When an H atom (neighbours Zn at 1.75 Å (which has 3 O), In at 2.11 Å (5 O), Zn at 2.20 Å (4 O); nearest O at 2.74 and 2.93 Å) at an O vacancy holding one H (charge 0; as H on metal; the missing O was bonded to 1 In and 3 Zn; nearest metals Zn at 1.9 Å, Zn at 2.2 Å, In at 2.2 Å, Zn at 2.4 Å and Zn at 3.2 Å) in amorphous indium gallium zinc oxide with an atomic ratio of In:Ga:Zn = 2:1:3 is calculated with HSE06 on r2SCAN geometries (remark: not checked against measurements; a learned potential made the glass; it may ionize in a larger cell; this form is never the stable one in HSE06), the A_iso(¹H) is 11.9 MHz, the principal ¹H hyperfine coupling constant of least magnitude is 10.6 MHz, the principal hyperfine parameter Aii of ¹H (second largest in magnitude) is 10.7 MHz and the principal value of A(¹H) with the largest magnitude is 14.5 MHz.
When an H atom (neighbours Ga at 1.90 Å (which has 5 O); nearest O at 2.36 and 2.55 Å) with the most spin in its sphere at interstitial H (charge 0; as H on metal; nearest metals Ga at 1.9 Å, Zn at 2.6 Å, Ga at 2.7 Å, Ga at 2.8 Å and In at 2.9 Å) in amorphous indium gallium zinc oxide with an atomic ratio of In:Ga:Zn = 2:1:1 is calculated with HSE06 on r2SCAN geometries (remark: a learned potential made the glass; this form is never the stable one in HSE06), the A_iso(¹H) is 1165 MHz, the principal ¹H hyperfine coupling constant of least magnitude is 1160 MHz, the principal hyperfine parameter Aii of ¹H (second largest in magnitude) is 1164 MHz and the principal value of A(¹H) with the largest magnitude is 1172 MHz.
We ran HSE06 on r2SCAN geometries on an H atom (neighbours Ga at 1.66 Å (which has 3 O), In at 2.40 Å (4 O); nearest O at 2.79 and 2.80 Å) at an O vacancy holding one H (charge 0; as H on metal; the missing O was bonded to 2 In, 1 Ga and 1 Zn; nearest metals Ga at 1.9 Å, In at 2.4 Å, Zn at 2.5 Å, In at 2.6 Å and In at 3.6 Å) in amorphous indium gallium zinc oxide with an atomic ratio of In:Ga:Zn = 3:2:1 (remark: not checked against measurements; a learned potential made the glass; it may ionize in a larger cell; this form is never the stable one in HSE06) and found that its A_iso(¹H) is 119 MHz, its principal ¹H hyperfine coupling constant of least magnitude is 116 MHz, its principal hyperfine parameter Aii of ¹H (second largest in magnitude) is 117 MHz and its principal value of A(¹H) with the largest magnitude is 126 MHz.
We ran r2SCAN on an H atom (neighbours Ga at 1.52 Å (which has 4 O); nearest O at 2.35 and 2.52 Å) at an O vacancy holding one H (charge 0; as H on metal; the missing O was bonded to 3 Ga; nearest metals Ga at 1.8 Å, Ga at 1.8 Å, Ga at 2.5 Å, Ga at 3.1 Å and Ga at 3.4 Å) in amorphous Ga2O3 (remark: not checked against measurements; a learned potential made the glass; this form is never the stable one in HSE06) and found that its A_iso(¹H) is 32.3 MHz, its principal ¹H hyperfine coupling constant of least magnitude is 30.1 MHz, its principal hyperfine parameter Aii of ¹H (second largest in magnitude) is 31.0 MHz and its principal value of A(¹H) with the largest magnitude is 35.8 MHz.
We ran LAK on r2SCAN geometries on an H atom (neighbours Ga at 2.20 Å (which has 3 O); nearest O at 2.68 and 2.76 Å; H at 0.771 Å) at an O vacancy holding two H (charge +1; as H2; the missing O was bonded to 3 Ga; nearest metals Ga at 1.9 Å, Ga at 2.4 Å, Ga at 2.8 Å, Ga at 3.0 Å and Ga at 3.2 Å) in amorphous indium gallium zinc oxide with an atomic ratio of In:Ga:Zn = 1:4:1 (remark: not checked against measurements; a learned potential made the glass; this form is never the stable one in HSE06) and found that its A_iso(¹H) is -54 MHz, its principal ¹H hyperfine coupling constant of least magnitude is -6.0 MHz, its principal hyperfine parameter Aii of ¹H (second largest in magnitude) is -77.7 MHz and its principal value of A(¹H) with the largest magnitude is -78.3 MHz.
When an H atom (neighbours Zn at 1.71 Å (which has 4 O), Zn at 1.85 Å (3 O), In at 1.96 Å (4 O); nearest O at 2.42 and 2.52 Å) at an O vacancy holding two H (charge +1; as two H on metals; the missing O was bonded to 1 In and 3 Zn; nearest metals Zn at 1.7 Å, In at 1.9 Å, Zn at 2.2 Å, Zn at 2.7 Å and In at 3.2 Å) in non-crystalline In-Zn oxide of metal composition In:Zn = 1:2 is calculated with LAK on r2SCAN geometries (remark: a learned potential made the glass; this form is never the stable one in HSE06), the A_iso(¹H) is 370 MHz, the principal ¹H hyperfine coupling constant of least magnitude is 368 MHz, the principal hyperfine parameter Aii of ¹H (second largest in magnitude) is 369 MHz and the principal value of A(¹H) with the largest magnitude is 371 MHz.
When an H atom (neighbours Ga at 1.68 Å (which has 4 O), Zn at 1.82 Å (4 O); nearest O at 2.50 and 2.60 Å) at an O vacancy holding one H (charge 0; as H on metal; the missing O was bonded to 2 Ga and 1 Zn; nearest metals Ga at 1.9 Å, Ga at 2.0 Å, Zn at 2.3 Å, Ga at 3.2 Å and Ga at 3.3 Å) in amorphous Ga-Zn oxide (Ga:Zn = 5:1) is calculated with HSE06 on r2SCAN geometries (remark: not checked against measurements; a learned potential made the glass; it may ionize in a larger cell; this form is never the stable one in HSE06), the A_iso(¹H) is 68 MHz, the principal ¹H hyperfine coupling constant of least magnitude is 61.1 MHz, the principal hyperfine parameter Aii of ¹H (second largest in magnitude) is 62.9 MHz and the principal value of A(¹H) with the largest magnitude is 79.9 MHz.
We ran LAK on r2SCAN geometries on an H atom (neighbours Ga at 1.58 Å (which has 2 O); nearest O at 2.60 and 2.69 Å) at an O vacancy holding one H (charge 0; as H on metal; the missing O was bonded to 3 Ga; nearest metals Ga at 1.8 Å, Ga at 2.1 Å, Ga at 2.3 Å, Ga at 3.2 Å and Ga at 3.3 Å) in non-crystalline In-Ga oxide of metal composition In:Ga = 1:5 (remark: not checked against measurements; a learned potential made the glass; it may ionize in a larger cell; this form is never the stable one in HSE06) and found that its A_iso(¹H) is 80.8 MHz, its principal ¹H hyperfine coupling constant of least magnitude is 78.1 MHz, its principal hyperfine parameter Aii of ¹H (second largest in magnitude) is 79.3 MHz and its principal value of A(¹H) with the largest magnitude is 84.8 MHz.
When an H that isn't a hydroxyl's at interstitial H (charge 0; with a neutral H atom or a hole on O) in amorphous indium gallium zinc oxide with an atomic ratio of In:Ga:Zn = 1:2:1 is calculated with r2SCAN (remark: a learned potential made the glass; such forms are almost never the stable ones; some sites aren't minima in HSE06; some sites ionize in HSE06), the A_iso(¹H) (avg. of 9 sites) is 1025 MHz, the ¹H hyperfine Fermi contact term (minimum over 9 sites) is 770 MHz, the A_iso(¹H) (maximum of 9 sites) is 1257 MHz and the 1σ spread in A_iso(¹H) across 9 sites is 142 MHz.
When an H atom (neighbours Ga at 1.71 Å (which has 3 O), In at 1.99 Å (5 O); nearest O at 2.65 and 2.70 Å) at an O vacancy holding one H (charge 0; as H on metal; the missing O was bonded to 1 In and 2 Ga; nearest metals Ga at 1.6 Å, Ga at 1.9 Å, In at 2.5 Å, Zn at 3.3 Å and In at 3.5 Å) in amorphous indium gallium zinc oxide with an atomic ratio of In:Ga:Zn = 1:3:2 is calculated with r2SCAN (remark: not checked against measurements; a learned potential made the glass; it may ionize in a larger cell; this form is never the stable one in HSE06), the A_iso(¹H) is 165 MHz, the principal ¹H hyperfine coupling constant of least magnitude is 157 MHz, the principal hyperfine parameter Aii of ¹H (second largest in magnitude) is 159 MHz and the principal value of A(¹H) with the largest magnitude is 180 MHz.
When an H atom (neighbours Zn at 1.68 Å (which has 4 O), Ga at 1.99 Å (4 O); nearest O at 2.15 and 2.41 Å) with the most spin in its sphere at interstitial H (charge 0; as H on metal; nearest metals Zn at 1.7 Å, Ga at 2.0 Å, In at 2.9 Å, In at 3.0 Å and Ga at 3.2 Å) in amorphous indium gallium zinc oxide with an atomic ratio of In:Ga:Zn = 2:1:2 is calculated with HSE06 on r2SCAN geometries (remark: a learned potential made the glass; the structure isn't a minimum in HSE06; this form is never the stable one in HSE06), the A_iso(¹H) is 866 MHz, the principal ¹H hyperfine coupling constant of least magnitude is 864 MHz, the principal hyperfine parameter Aii of ¹H (second largest in magnitude) is 867 MHz and the principal value of A(¹H) with the largest magnitude is 869 MHz.
We ran LAK on r2SCAN geometries on an H atom (neighbours Zn at 1.77 Å (which has 3 O), Zn at 1.78 Å (5 O), Zn at 1.80 Å (5 O); nearest O at 2.40 and 2.46 Å) at interstitial H (charge 0; as H on metal; nearest metals Zn at 1.8 Å, Zn at 1.8 Å, Zn at 1.8 Å, In at 2.9 Å and Zn at 3.3 Å) in amorphous In-Ga-Zn oxide (In:Ga:Zn = 5:1:6) (remark: a learned potential made the glass; the structure isn't a minimum in HSE06; this form is never the stable one in HSE06) and found that its A_iso(¹H) is 409 MHz, its principal ¹H hyperfine coupling constant of least magnitude is 408 MHz, its principal hyperfine parameter Aii of ¹H (second largest in magnitude) is 409 MHz and its principal value of A(¹H) with the largest magnitude is 410 MHz.
We ran LAK on r2SCAN geometries on an H atom (neighbours Ga at 1.63 Å (which has 3 O), Zn at 1.90 Å (3 O); nearest O at 2.79 and 2.88 Å; H at 2.27 Å) at an O vacancy holding two H (charge +1; as two H on metals; the missing O was bonded to 1 Ga and 2 Zn; nearest metals Ga at 1.9 Å, Zn at 2.0 Å, Zn at 2.2 Å, Zn at 3.2 Å and Ga at 3.3 Å) in amorphous indium gallium zinc oxide with an atomic ratio of In:Ga:Zn = 1:1:2 (remark: a learned potential made the glass; the structure isn't a minimum in HSE06; this form is never the stable one in HSE06) and found that its A_iso(¹H) is 74.1 MHz, its principal ¹H hyperfine coupling constant of least magnitude is 71.2 MHz, its principal hyperfine parameter Aii of ¹H (second largest in magnitude) is 73.5 MHz and its principal value of A(¹H) with the largest magnitude is 77.5 MHz.
When an H atom (neighbours In at 1.84 Å (which has 4 O), In at 1.91 Å (5 O); nearest O at 2.52 and 2.77 Å) at an O vacancy holding one H (charge 0; as H on metal; the missing O was bonded to 2 In, 1 Ga and 1 Zn; nearest metals In at 2.0 Å, In at 2.0 Å, In at 2.6 Å, In at 3.3 Å and Ga at 3.5 Å) in amorphous indium gallium zinc oxide with an atomic ratio of In:Ga:Zn = 5:1:3 is calculated with LAK on r2SCAN geometries (remark: not checked against measurements; a learned potential made the glass; the structure isn't a minimum in HSE06; it may ionize in a larger cell; this form is never the stable one in HSE06), the A_iso(¹H) is 29.6 MHz, the principal ¹H hyperfine coupling constant of least magnitude is 28.2 MHz, the principal hyperfine parameter Aii of ¹H (second largest in magnitude) is 28.5 MHz and the principal value of A(¹H) with the largest magnitude is 32.2 MHz.
When an H atom (neighbours Zn at 1.74 Å (which has 4 O), Zn at 1.79 Å (3 O), Zn at 2.07 Å (4 O); nearest O at 2.46 and 2.54 Å) at interstitial H (charge 0; as H on metal; nearest metals Zn at 1.7 Å, Zn at 1.8 Å, Zn at 2.1 Å, Ga at 3.3 Å and Ga at 3.5 Å) in non-crystalline Ga-Zn oxide of metal composition Ga:Zn = 2:1 is calculated with HSE06 on r2SCAN geometries (remark: a learned potential made the glass; this form is never the stable one in HSE06), the A_iso(¹H) is 524 MHz, the principal ¹H hyperfine coupling constant of least magnitude is 523 MHz, the principal hyperfine parameter Aii of ¹H (second largest in magnitude) is 524 MHz and the principal value of A(¹H) with the largest magnitude is 526 MHz.
When an H that isn't a hydroxyl's at an O vacancy holding one H (charge 0; with one electron trapped on metals) in low-density non-crystalline InGaZnO4 (mass density 5.53 g/cm³) is calculated with HSE06 on r2SCAN geometries (remark: not checked against measurements; a learned potential made the glass; such forms are almost never the stable ones; some sites may ionize in a larger cell), the isotropic ¹H hyperfine coupling (mean over the 3 sites where it's bonded to 1 In and 1 Zn) is 83 MHz.
When an H atom (neighbours Zn at 1.69 Å (which has 3 O), Zn at 1.70 Å (4 O); nearest O at 2.44 and 2.62 Å) at interstitial H (charge 0; as H on metal; nearest metals Zn at 1.7 Å, Zn at 1.7 Å, Ga at 2.9 Å, Zn at 3.0 Å and Zn at 3.1 Å) in non-crystalline Ga-Zn oxide of metal composition Ga:Zn = 1:5 is calculated with LAK on r2SCAN geometries (remark: a learned potential made the glass; the structure isn't a minimum in HSE06; this form is never the stable one in HSE06), the A_iso(¹H) is 350 MHz, the principal ¹H hyperfine coupling constant of least magnitude is 349 MHz, the principal hyperfine parameter Aii of ¹H (second largest in magnitude) is 349 MHz and the principal value of A(¹H) with the largest magnitude is 353 MHz.
We ran LAK on r2SCAN geometries on an H atom (neighbours Zn at 1.72 Å (which has 3 O), In at 2.10 Å (5 O); nearest O at 2.60 and 2.63 Å; H at 1.74 Å) with the most spin in its sphere at an O vacancy holding two H (charge +1; as two H on metals; the missing O was bonded to 4 In and 1 Zn; nearest metals Zn at 1.9 Å, In at 2.4 Å, In at 2.6 Å, In at 2.8 Å and In at 2.8 Å) in non-crystalline In-Zn oxide of metal composition In:Zn = 5:1 (remark: a learned potential made the glass; the structure isn't a minimum in HSE06; this form is never the stable one in HSE06) and found that its A_iso(¹H) is 612 MHz, its principal ¹H hyperfine coupling constant of least magnitude is 610 MHz, its principal hyperfine parameter Aii of ¹H (second largest in magnitude) is 611 MHz and its principal value of A(¹H) with the largest magnitude is 616 MHz.
When an H atom (neighbours Zn at 1.67 Å (which has 3 O), In at 2.14 Å (5 O); nearest O at 2.39 and 2.71 Å) at an O vacancy holding one H (charge 0; as H on metal; the missing O was bonded to 3 In and 1 Zn; nearest metals In at 1.9 Å, Ga at 1.9 Å, In at 2.5 Å, In at 3.0 Å and Zn at 3.0 Å) in amorphous In-Ga-Zn oxide (In:Ga:Zn = 4:1:1) is calculated with HSE06 on r2SCAN geometries (remark: not checked against measurements; a learned potential made the glass; the structure isn't a minimum in HSE06; it may ionize in a larger cell; this form is never the stable one in HSE06), the A_iso(¹H) is 85 MHz, the principal ¹H hyperfine coupling constant of least magnitude is 81.0 MHz, the principal hyperfine parameter Aii of ¹H (second largest in magnitude) is 82.0 MHz and the principal value of A(¹H) with the largest magnitude is 90.0 MHz.
We ran HSE06 on r2SCAN geometries on an H atom (neighbours Zn at 1.81 Å (which has 4 O), In at 2.05 Å (5 O); nearest O at 2.29 and 2.46 Å) with the most spin in its sphere at interstitial H (charge 0; as H on metal; nearest metals Zn at 1.8 Å, In at 2.0 Å, Zn at 2.8 Å, Zn at 2.9 Å and Zn at 3.0 Å) in non-crystalline In-Zn oxide of metal composition In:Zn = 1:5 (remark: a learned potential made the glass; the structure isn't a minimum in HSE06; this form is never the stable one in HSE06) and found that its A_iso(¹H) is 949 MHz, its principal ¹H hyperfine coupling constant of least magnitude is 945 MHz, its principal hyperfine parameter Aii of ¹H (second largest in magnitude) is 948 MHz and its principal value of A(¹H) with the largest magnitude is 955 MHz.
We ran HSE06 on r2SCAN geometries on an H atom (neighbours Ga at 1.73 Å (which has 3 O), Zn at 1.84 Å (3 O); nearest O at 2.63 and 2.65 Å) at an O vacancy holding one H (charge 0; as H on metal; the missing O was bonded to 2 Ga and 2 Zn; nearest metals Ga at 1.6 Å, Ga at 1.7 Å, Zn at 2.1 Å, Zn at 2.4 Å and Zn at 2.9 Å) in non-crystalline Ga-Zn oxide of metal composition Ga:Zn = 1:1 (remark: not checked against measurements; a learned potential made the glass; this form is never the stable one in HSE06) and found that its A_iso(¹H) is 253 MHz, its principal ¹H hyperfine coupling constant of least magnitude is 250 MHz, its principal hyperfine parameter Aii of ¹H (second largest in magnitude) is 253 MHz and its principal value of A(¹H) with the largest magnitude is 257 MHz.
We ran r2SCAN on an H atom (neighbours Ga at 1.61 Å (which has 4 O), Zn at 1.81 Å (4 O); nearest O at 2.32 and 2.48 Å) at an O vacancy holding one H (charge 0; as H on metal; the missing O was bonded to 1 Ga and 3 Zn; nearest metals Zn at 1.5 Å, Ga at 2.1 Å, Zn at 2.6 Å, Zn at 3.1 Å and Ga at 3.2 Å) in amorphous indium gallium zinc oxide with an atomic ratio of In:Ga:Zn = 1:3:6 (remark: not checked against measurements; a learned potential made the glass; this form is never the stable one in HSE06) and found that its A_iso(¹H) is 9.3 MHz, its principal ¹H hyperfine coupling constant of least magnitude is 8.0 MHz, its principal hyperfine parameter Aii of ¹H (second largest in magnitude) is 8.5 MHz and its principal value of A(¹H) with the largest magnitude is 11.4 MHz.
We ran LAK on r2SCAN geometries on an H atom (neighbours In at 1.95 Å (which has 5 O); nearest O at 2.05 and 2.26 Å) with the most spin in its sphere at interstitial H (charge 0; as H on metal; nearest metals In at 1.9 Å, Ga at 2.3 Å, In at 2.5 Å, Ga at 2.9 Å and In at 3.1 Å) in non-crystalline In-Ga oxide of metal composition In:Ga = 1:1 (remark: a learned potential made the glass; the structure isn't a minimum in HSE06; this form is never the stable one in HSE06) and found that its A_iso(¹H) is 953 MHz, its principal ¹H hyperfine coupling constant of least magnitude is 947 MHz, its principal hyperfine parameter Aii of ¹H (second largest in magnitude) is 953 MHz and its principal value of A(¹H) with the largest magnitude is 959 MHz.
We ran r2SCAN on an H atom (neighbours Zn at 1.76 Å (which has 4 O), Zn at 1.80 Å (4 O); nearest O at 2.29 and 2.41 Å) with the most spin in its sphere at interstitial H (charge 0; as H on metal; nearest metals Zn at 1.8 Å, Zn at 1.8 Å, Zn at 2.4 Å, Zn at 3.0 Å and Zn at 3.1 Å) in non-crystalline In-Zn oxide of metal composition In:Zn = 1:3 (remark: a learned potential made the glass; the structure isn't a minimum in HSE06; this form is never the stable one in HSE06) and found that its A_iso(¹H) is 685 MHz, its principal ¹H hyperfine coupling constant of least magnitude is 682 MHz, its principal hyperfine parameter Aii of ¹H (second largest in magnitude) is 685 MHz and its principal value of A(¹H) with the largest magnitude is 689 MHz.
We ran HSE06 on r2SCAN geometries on an H atom (neighbours Zn at 1.62 Å (which has 3 O), Zn at 1.89 Å (3 O), Zn at 2.24 Å (4 O); nearest O at 2.62 and 2.66 Å) at an O vacancy holding one H (charge 0; as H on metal; the missing O was bonded to 1 Ga and 3 Zn; nearest metals Zn at 1.7 Å, Zn at 1.9 Å, Zn at 2.3 Å, Ga at 2.7 Å and Zn at 3.3 Å) in non-crystalline Ga-Zn oxide of metal composition Ga:Zn = 1:2 (remark: not checked against measurements; a learned potential made the glass; this form is never the stable one in HSE06) and found that its A_iso(¹H) is 20.1 MHz, its principal ¹H hyperfine coupling constant of least magnitude is 18.1 MHz, its principal hyperfine parameter Aii of ¹H (second largest in magnitude) is 18.7 MHz and its principal value of A(¹H) with the largest magnitude is 23.6 MHz.
When an H atom (neighbours In at 1.80 Å (which has 4 O); nearest O at 2.85 and 2.94 Å) at an O vacancy holding one H (charge 0; as H on metal; the missing O was bonded to 3 In; nearest metals In at 2.1 Å, In at 2.5 Å, In at 2.5 Å, In at 3.3 Å and In at 3.6 Å) in amorphous In2O3 is calculated with r2SCAN (remark: not checked against measurements; a learned potential made the glass; it may ionize in a larger cell; this form is never the stable one in HSE06), the A_iso(¹H) is 35.1 MHz, the principal ¹H hyperfine coupling constant of least magnitude is 30.4 MHz, the principal hyperfine parameter Aii of ¹H (second largest in magnitude) is 30.8 MHz and the principal value of A(¹H) with the largest magnitude is 44.0 MHz.
We ran r2SCAN on an H that isn't a hydroxyl's at interstitial H (charge 0; with a neutral H atom or a hole on O) in non-crystalline In-Zn oxide of metal composition In:Zn = 2:1 (remark: a learned potential made the glass; such forms are almost never the stable ones; most sites ionize in HSE06) and found that its A_iso(¹H) (avg. of 4 sites) is 835 MHz, its ¹H hyperfine Fermi contact term (minimum over 4 sites) is 759 MHz, its A_iso(¹H) (maximum of 4 sites) is 957 MHz and its 1σ spread in A_iso(¹H) across 4 sites is 85 MHz.
When an H atom (neighbours Ga at 2.11 Å (which has 4 O); nearest O at 2.28 and 2.28 Å) with the most spin in its sphere at interstitial H (charge 0; as H on metal; nearest metals Ga at 2.1 Å, Ga at 2.5 Å, In at 2.5 Å, Ga at 2.6 Å and Ga at 3.1 Å) in amorphous In-Ga oxide (In:Ga = 1:2) is calculated with r2SCAN (remark: a learned potential made the glass; this form is never the stable one in HSE06), the A_iso(¹H) is 1245 MHz, the principal ¹H hyperfine coupling constant of least magnitude is 1239 MHz, the principal hyperfine parameter Aii of ¹H (second largest in magnitude) is 1247 MHz and the principal value of A(¹H) with the largest magnitude is 1248 MHz.
We ran r2SCAN on an H atom (neighbours In at 1.80 Å (which has 4 O), Zn at 1.92 Å (4 O); nearest O at 2.66 and 2.70 Å) at an O vacancy holding one H (charge 0; as H on metal; the missing O was bonded to 1 In, 1 Ga and 1 Zn; nearest metals In at 1.9 Å, Zn at 2.1 Å, Ga at 2.3 Å, In at 3.3 Å and In at 3.4 Å) in amorphous indium gallium zinc oxide with an atomic ratio of In:Ga:Zn = 2:3:1 (remark: not checked against measurements; a learned potential made the glass; it may ionize in a larger cell; this form is never the stable one in HSE06) and found that its A_iso(¹H) is 197 MHz, its principal ¹H hyperfine coupling constant of least magnitude is 194 MHz, its principal hyperfine parameter Aii of ¹H (second largest in magnitude) is 195 MHz and its principal value of A(¹H) with the largest magnitude is 204 MHz.
We ran LAK on r2SCAN geometries on an H that isn't a hydroxyl's at an O vacancy holding one H (charge 0; with one electron trapped on metals) in amorphous indium gallium zinc oxide with an atomic ratio of In:Ga:Zn = 3:1:1 (remark: not checked against measurements; a learned potential made the glass; such forms are almost never the stable ones; most sites may ionize in a larger cell) and found that its A_iso(¹H) (avg. of 5 sites) is 75 MHz, its ¹H hyperfine Fermi contact term (minimum over 5 sites) is 23 MHz, its A_iso(¹H) (maximum of 5 sites) is 117 MHz and its 1σ spread in A_iso(¹H) across 5 sites is 40 MHz.
When an H atom (neighbours Zn at 1.71 Å (which has 3 O), Zn at 1.77 Å (4 O); nearest O at 2.44 and 2.63 Å) with the most spin in its sphere at an O vacancy holding two H (charge +1; as two H on metals; the missing O was bonded to 2 In and 1 Zn; nearest metals Zn at 1.8 Å, In at 2.1 Å, In at 2.2 Å, In at 3.2 Å and In at 3.4 Å) in amorphous In-Zn oxide (In:Zn = 1:1) is calculated with r2SCAN (remark: a learned potential made the glass; the structure isn't a minimum in HSE06; this form is never the stable one in HSE06), the A_iso(¹H) is 526 MHz, the principal ¹H hyperfine coupling constant of least magnitude is 523 MHz, the principal hyperfine parameter Aii of ¹H (second largest in magnitude) is 526 MHz and the principal value of A(¹H) with the largest magnitude is 529 MHz.